Simulation summary

monoclinic Ga2Te5 (C2/m) (temperature: 300) was studied in r2SCAN+rVV10, where its κ_L along the highest-κ direction at 300 K (r2SCAN, BTE) equals 6.10 W m-1 K-1, its r2SCAN-BTE orientationally averaged lattice thermal conductivity at 300 K in the isotopically pure limit equals 2.89 W m-1 K-1, its 4-phonon to total scattering rate ratio for heat-carrying modes (phonon BTE, r2SCAN, 300 K) equals 10.6 %, its mean free path above which phonons carry half of the heat at 300 K (Boltzmann transport, r²SCAN) equals 24.5 nm, its lattice thermal conductivity along the a axis at 300 K from the Boltzmann transport equation with r2SCAN equals 1.61 W m-1 K-1 and its κ_L along b at 300 K (r2SCAN, phonon BTE) equals 6.10 W m-1 K-1.